formula  space group  system  functional  remark  result
zinc-blende GaSb  F-43m  Pt substituting for Ga, 1 in 16  DFT-r2SCAN  -  calculated gap between the highest occupied and lowest unoccupied levels 0.000 eV
tetragonal intermetallic Rh3PtAl4  P4/mmm, no. 123  neutral vacant Pt site (VPt), 32-site supercell  r2SCAN+SOC  -  DOS within ~0.4 eV of EF 0.295 states/eV per atom
monoclinic HfZr3Pt4Ga2Bi2  C2, no. 5  -  DFT-HSE06  -  calculated band-gap energy 1.24 eV
rhombohedral intermetallic La4Zn2In  R-3m, no. 166  neutral antisite In on the La sublattice (InLa) (10-fold site), pure-element reservoirs, 28-atom supercell  DFT-PBEsol  -  formation energy E_f 0.09 eV
rhombohedral intermetallic Sc4CoPd2Zn(10-10) slab  R-3m, no. 166  5.3 Å slab  DFT-r2SCAN  -  work function 3.39 eV
tetragonal Hf5TiZr2O2 (hafnium titanium zirconium oxide)  I4/mmm, no. 139  -  PBEsol+DMFT  -  maximum dynamically screened moment of a d shell in the paramagnetic state 0.137 μB; largest equal-time local magnetic moment of any d shell 1.601 μB; quasi-particle mass in units of the bare band mass 1.046
cubic intermetallic PdHg  P2_13, no. 198  -  DFT-HSE06  -  calculated band-gap energy 0.00 eV
tetragonal PdFeOTe(100) slab  P4/nmm, no. 129  5.8 Å slab  DFT-HSE06  -  DOS within ~0.2 eV of EF 0.128 states/eV per atom; degree of spin polarisation around EF 48.70 %; highest spin moment of any atom 3.808 μB
Sn3Se4  R-3m  neutral Se vacancy (6-fold site), 28-atom cell, Se-rich  rVV10  -  formation energy E_f 1.09 eV
wurtzite-stannite Ag2ZnSiS4  -  -  DFT-PBEsol  -  shear sound speed (polycrystalline) 2.225 km s⁻¹; Debye temperature derived from elastic moduli 274.1 K
monoclinic copper sulfate  P2_1/m, no. 11  two-dimensional crystal, number of layers: 2  r2SCAN+D3(BJ)  not the ground state  cleaving energy 0.29 J m-2
tetragonal intermetallic TaW6Mo  P4/mmm, no. 123  Nb substitutional on Ta (NbTa), on 1 of 4 sublattice sites  DFT-r2SCAN  -  substitutional energy 0.14 eV
tetragonal Ir3Si (iridium silicide)  I4/mcm, no. 140  Cd substitutional on Ir (CdIr) (12-fold site), doped with 4.17% cadmium  r2SCAN+D3(BJ)  -  DOS within ~0.4 eV of EF 0.467 states/eV per atom
monoclinic BaP3 (barium phosphide)  C2/m, no. 12  As substitutional on P (AsP) (3-fold site), on 1 of 24 sublattice sites  r2SCAN+rVV10  -  substitutional energy 0.28 eV
Rb2H2SeO2Cl4  Cmc21  -  DFT (LDA)  -  calculated width of the largest electronic gap close to EF 2.599 eV; calculated gap between the highest occupied and lowest unoccupied levels 2.599 eV
SnI2O6F2  -  two-dimensional crystal  DFT-HSE06  -  valence band maximum below the vacuum level 8.30 eV